{"compound": "initially bare cubic TaN(100), then modified (added O: 5.2 per nm²)", "system": "recoil ejection of N from the surface, PKA: N with 3 N–Ta bonds to the surface, depth from topmost atom: 0.81 Å, direction: outward normal, cell: 0.77 nm², temperature: 0 K", "method": "r2SCAN molecular dynamics", "remark": "not checked against measurements; r2SCAN probably overstates the slab's magnetism", "estimated asymptotic outward kinetic energy of N for an initial recoil energy of 10.39 eV [eV]": 0.76, "estimated asymptotic outward kinetic energy of N for an initial recoil energy of 11.58 eV [eV]": 2.40}
{"compound": "initially clean Mo(110) with 3.6 N atoms added per nm²", "system": "recoil ejection of N from the surface, N recoil perpendicular to and away from the surface, outermost site, 3 N–Mo surface bonds, cell area 0.84 nm², 0 K", "method": "r2SCAN molecular dynamics", "remark": "not checked against measurements", "estimated asymptotic outward kinetic energy of N for an initial recoil energy of 7.295 eV [eV]": 0.17, "estimated asymptotic outward kinetic energy of N for an initial recoil energy of 9.981 eV [eV]": 2.95}
{"compound": "AlN(0001), with OH on three in four of the top Al atoms and H2O on the rest", "system": "recoil ejection of N from the surface, kick along the outward normal to the N atom, which has 4 N-Al bonds to the surface and lies 2.87 Å below the highest atom, 1.00 nm² cell at 0 K", "method": "r2SCAN molecular dynamics", "remark": "not checked against measurements", "estimated asymptotic outward kinetic energy of N for an initial recoil energy of 16.32 eV [eV]": 1.21}